First-principles data

With PBEsol on rescaled r²SCAN geometries, we obtain for a single H atom inserted into amorphous Ti<sub>37</sub>Al<sub>27</sub>C<sub>36</sub> (most favorable site in a single supercell, 1.83, 1.94 and 1.99 Å from nearby Ti atoms, zero-point energy not included) (remark: not checked against measurements; a learned potential made the glass) a dissolution energy per atom from gaseous H<sub>2</sub> at the most stable site of -0.71 eV. Calculations on a single Cl atom inserted into amorphous TaN (in one cell, at the most stable site, with nearby atoms Ta 2.37, Ta 2.46, Ta 2.55, N 2.64, N 2.68 Å away, without zero-point energy) with RPBE on rescaled r²SCAN geometries (remark: not checked against measurements; the glass itself settled at a site, which makes this unsure; a most stable site has a host atom moved to another place, and a lower one may have been missed; a learned potential made the glass) yield a dissolution energy per atom from gaseous Cl<sub>2</sub> at the most stable site of 0.10 eV. Calculations on a single H atom inserted into amorphous Ni<sub>50</sub>Zr<sub>50</sub> (no ZPVE, mean of per-cell values) with RPBE on rescaled r²SCAN geometries (remark: the same calculation in r2SCAN missed its lab check on diffusion barriers; the glass itself settled at a site, which makes this unsure; a learned potential made the glass) yield a dissolution energy per atom from gaseous H<sub>2</sub> at the most stable site of -0.66 eV. With DFT (r2SCAN), we obtain for an extra O atom in amorphous Ta50Si20N30 (mean over cells, without zero-point energy) (remark: not checked against measurements; the glass itself settled at a site, which makes this unsure; a learned potential made the glass) a lowest site solution energy per atom referenced to gaseous O<sub>2</sub> in its triplet state of -3.47 eV. Calculations on a single H atom inserted into amorphous Ir<sub>45</sub>Ta<sub>55</sub> (no ZPVE, mean of per-cell values) with PBEsol on rescaled r²SCAN geometries (remark: the same calculation in r2SCAN missed its lab check on diffusion barriers; a learned potential made the glass) yield a dissolution energy per atom from gaseous H<sub>2</sub> at the most stable site of -0.56 eV.